1. InGaZnO4 in the amorphous state, O atom (bonded to 1 In and 2 Ga; 3.01 Å from the defect) at an O vacancy (charge +2; the missing O was bonded to 3 In and 1 Ga; nearest metals In at 2.2 Å, Ga at 2.2 Å, In at 2.4 Å, In at 2.9 Å and Zn at 3.5 Å): LAK on r2SCAN geometries (remark: such values missed their lab check; a learned potential made the glass) C_Q(¹⁷O) 4.81 MHz